First-principles data

Calculations on gaseous ZrMeF⁻ (doublet, anion of: fluoro(methyl)zirconium) with ωB97X-D3(BJ) yield a Zr-C distance of 2.250 Å, a Zr-F distance of 1.960 Å and a C-Zr-F angle of 132 degrees.